- SiAsS (P-1), +1.2% uniaxial strain along [100]: HSE06+D3 cell length a 4.459 angstrom, unit cell dimension b 5.824 angstrom, density ρ 3.106 g/cm³, mean distance to the closest neighbouring atom 2.226 angstrom, shortest As nearest-neighbour distance 2.389 angstrom, maximum first-shell bond length around arsenic 2.467 angstrom
- CsZn2BO3Cl2 (R32), -1% biaxial strain in the (0001) plane: HSE06 cell length a 4.949 angstrom, unit cell dimension c 29.56 angstrom, density ρ 3.126 g/cm³, mean distance to the closest neighbouring atom 1.930 angstrom, shortest Cs nearest-neighbour distance 3.439 angstrom, maximum first-shell bond length around cesium 3.439 angstrom